Calculated properties

a MoRb₂S₄(001) slab (space group Pnma, #62) (outermost layer Rb, subsurface 2 S) was studied in r2SCAN+rVV10, where its surface energy per unit area equals 0.21 J/m². Within DFT (r2SCAN), an ordered Ag₂Te₀.₅S₂.₅(110) slab (space group I4/m, #87) (outermost layer Ag, subsurface S, S, Ag and TeS) is found to have a surface energy per unit area of 0.42 J/m². a Cl₄Zr(100) slab (space group P2/c, #13) (outermost layer Cl, subsurface Cl and Zr) was studied in r2SCAN+rVV10, where its surface energy per unit area equals 0.10 J/m². Within DFT (r2SCAN), a HfMn₂(101̄0) slab (space group P6₃/mmc, #194) (outermost layer Mn, subsurface 2 Hf) is found to have a surface energy per unit area of 2.04 J/m². The (110) surface of Ca5TeSe4 (space group I4/m) (ending in half a plane of CaTe over CaSe) was studied in r2SCAN+rVV10, where its surface energy per unit area equals 0.76 J/m². an Al₂Cs₂O₉P₂(11̄1) slab (space group P1̄, #2) (outermost layer O, subsurface O and AlO) was studied in DFT (r2SCAN), where its surface energy per unit area equals 0.43 J/m². an AlGd(110) slab (space group Cmcm, #63) (outermost layer Gd, subsurface Al) was studied in DFT (r2SCAN), where its surface energy per unit area equals 1.24 J/m². a CeZn₃(001) slab (space group Pnma, #62) (outermost layer Ce, subsurface Zn) was studied in DFT (r2SCAN), where its surface energy per unit area equals 1.06 J/m². Within DFT (r2SCAN), a N₆Nb₅(101̄0) slab (space group P6₃/mcm, #193) (outermost layer half a plane of NbN₂, subsurface Nb₂N₂) is found to have a surface energy per unit area of 2.48 J/m². an Au₃Sc(001) slab (space group Pmmn, #59) (outermost layer 2 Au, subsurface ScAu) was studied in DFT (r2SCAN), where its surface energy per unit area equals 1.12 J/m². The (01-12) surface of Sc4N3 (space group R-3m) (ending in half a plane of Sc over half a plane of N, half a plane of Sc and N) was studied in DFT (r2SCAN), where its surface energy per unit area equals 1.93 J/m². The (10-10) surface of CaMg5As4 (space group P-3m1) (ending in half a plane of Mg2As2 over half a plane of Mg2As2 and CaMg) was studied in DFT (r2SCAN), where its surface energy per unit area equals 0.84 J/m². The (011) surface of TlFe2S2 (space group Cmcm) (ending in S over S and Tl2Fe4) was studied in DFT (r2SCAN), where its surface energy per unit area equals 0.74 J/m². Within DFT (r2SCAN), a Fe₄HfTa(110) slab (space group F4̄3m, #216) (outermost layer half a plane of Fe, subsurface HfTaFe₂) is found to have a surface energy per unit area of 2.82 J/m². The (110) surface of B2CS (space group I-42d) (ending in B over CS) was studied in DFT (r2SCAN), where its surface energy per unit area equals 1.69 J/m². Within r2SCAN+rVV10, a GaTe₂Tl(110) slab (space group I4/mcm, #140) (outermost layer half a plane of Tl, subsurface Te) is found to have a surface energy per unit area of 0.31 J/m².